DFT results

According to r²SCAN, LaCu4Ag8 (space group #139) has a perceptual lightness L* of 85, a CIE a* of 2, a CIELAB yellow-blue coordinate b* of 11 and a chroma in the CIE L*a*b* colour space of 12.
At the r²SCAN level, CuAg8In2 (space group C2/m) shows a perceptual lightness L* of 89, a CIE a* of 1, a CIELAB yellow-blue coordinate b* of 6 and a chroma in the CIE L*a*b* colour space of 6.
At the r²SCAN level, CsCl-type LaHg (space group #221) shows a perceptual lightness L* of 86, a CIE a* of -7, a CIELAB yellow-blue coordinate b* of 13 and a chroma in the CIE L*a*b* colour space of 15.
According to r²SCAN, Ca2La2RhPt2 (space group C2/m) has a perceptual lightness L* of 73, a CIE a* of 1, a CIELAB yellow-blue coordinate b* of 1 and a chroma in the CIE L*a*b* colour space of 2.
According to r²SCAN, MgZn4Ga4 (space group #139) has a perceptual lightness L* of 93, a CIE a* of -1, a CIELAB yellow-blue coordinate b* of -2 and a chroma in the CIE L*a*b* colour space of 2.
At the r²SCAN level, Sr2MgIr4Ge3 (space group P-4m2) shows a perceptual lightness L* of 77, a CIE a* of 2, a CIELAB yellow-blue coordinate b* of -1 and a chroma in the CIE L*a*b* colour space of 2.
According to r²SCAN, U3Si (space group I4/mcm) has a perceptual lightness L* of 84, a CIE a* of 1, a CIELAB yellow-blue coordinate b* of 3 and a chroma in the CIE L*a*b* colour space of 3.
At the r²SCAN level, V8Pt (space group #139) shows a perceptual lightness L* of 80, a CIE a* of 3, a CIELAB yellow-blue coordinate b* of 2 and a chroma in the CIE L*a*b* colour space of 4.
According to r²SCAN+rVV10, Sc4C2F3 (space group P-3m1) has a perceptual lightness L* of 57, a CIE a* of -4, a CIELAB yellow-blue coordinate b* of 2 and a chroma in the CIE L*a*b* colour space of 5.
According to r²SCAN, Mn2RhGe (space group #216) has a perceptual lightness L* of 72, a CIE a* of -1, a CIELAB yellow-blue coordinate b* of 0.00 and a chroma in the CIE L*a*b* colour space of 1.
According to r²SCAN, CaSn2 (space group #65) has a perceptual lightness L* of 89, a CIE a* of 0.00, a CIELAB yellow-blue coordinate b* of 3 and a chroma in the CIE L*a*b* colour space of 3.
According to r²SCAN, Ti6GeTe2 (space group P-62m) has a perceptual lightness L* of 80, a CIE a* of -1, a CIELAB yellow-blue coordinate b* of 8 and a chroma in the CIE L*a*b* colour space of 8.
According to r²SCAN, La3Pd2Ga9 (space group #71) has a perceptual lightness L* of 83, a CIE a* of -2, a CIELAB yellow-blue coordinate b* of 5 and a chroma in the CIE L*a*b* colour space of 6.
At the r²SCAN+rVV10 level, Sr2ScAg3Sb4 (space group #115) shows a perceptual lightness L* of 68, a CIE a* of 1, a CIELAB yellow-blue coordinate b* of -5 and a chroma in the CIE L*a*b* colour space of 6.
At the r²SCAN level, Mo2NiRh (space group #59) shows a perceptual lightness L* of 83, a CIE a* of -1, a CIELAB yellow-blue coordinate b* of -1 and a chroma in the CIE L*a*b* colour space of 1.
According to r²SCAN, Pd2CuGa (space group I4/mmm) has a perceptual lightness L* of 80, a CIE a* of 1, a CIELAB yellow-blue coordinate b* of 5 and a chroma in the CIE L*a*b* colour space of 5.